Simulation summary

substitutional Mn on the Sc site at the Al₃Sc(111)/Ru(0001) coincidence interface, one solute atom per 0.87 nm², matched at 3:13 surface cells, rotated by 16.1°, Ru strained by 2.7% and 2.7%; RPBE (remark: the same calculation in r2SCAN missed its lab check; an idealized interface, with no sites tried inside the Ru; the conductor would break within itself first); change in Griffith work of interfacial separation per solute atom (Rice-Wang, negative if embrittling), solute on the ruthenium fracture surface 1.67 eV